First-principles data

Crystal & Space group & Theory & ΔH$_f$ [eV atom⁻¹] & measured \\
\hline
WGeSi & Cm, no. 8 & DFT (PBE) & -0.04 & - \\
ζ-Fe2N-type tungsten semicarbide & - & DFT (PBE) & -0.07 & W2C (P-3m1): formation enthalpy -26.4 kJ/mol (298 K) \\